## SrZnHgAl2 (Cmcm)
SCAN results
remark: doubtful: it includes the strain energy of another functional's geometry
energy of mixing from SrZn2Al2 and SrHg2Al2 in the I4/mmm structure: -12.29 meV/atom